We ran r²SCAN on HSE06 geometries on the F-Sc pair (F_C–Sc_Si) in 4H-SiC (space group P6₃mc) (4H host, Si-sublattice h site and C-sublattice k site, -1 charge state, spin-1/2, near-Cs symmetry) and found that its total net spin on carbon atoms is 0.21 electrons, its total net spin on fluorine atoms is 0.05 electrons, its total net spin on scandium atoms is 0.21 electrons and its total net spin on silicon atoms is 0.53 electrons.